Computed values

formula  space group  case  theory  electronic DOS in a window of about ±0.2 eV centered on the Fermi energy [states/eV per atom]
PtNiGeSi  P2₁/m, #11  -  PBEsol  0.368
L10 NiCu  P4/mmm  (110) surface, 7.0 Å film  LDA  1.672
HfNiSi4  R-3m  -  PBEsol  0.325
CoNiSi₄  R3̄m, #166  (112̄0) facet, d_slab = 5.7 Å  PBEsol  0.576